Calculated properties

Within DFT-PBEsol, tetragonal Ge5La8Te (I-4, #82) is found to have an E_f of -0.9 eV/atom.